* amorphous SiO2 surface bearing 4.1 OH groups per nm², reaction O-[C8H11O2Si]* + MoCl5 → O-MoCl4* + [C8H11O2Si]Cl at a full inhibitor layer of trimethoxy(phenyl)silane (bound by SiPh(OMe)3 + H* → SiC8H11O2* + CH4O; 2.1 per nm²), less one molecule per cell,, 10 Pa gas pressure, 1.45 nm² cell: transition-state theory on r2SCAN+rVV10 (remark: not checked against measurements; one patch of a glass that a learned potential made; the reference layer relaxed to a lower form; the slab has a lower form; with estimated vibrations) log10 of the net rate per site in s⁻¹, ignoring competing reactions (250 °C) -13.5, log10 of the net rate per site in s⁻¹, ignoring competing reactions (400 °C) -10.7, log10 of the net rate per site in s⁻¹, ignoring competing reactions (550 °C) -8.8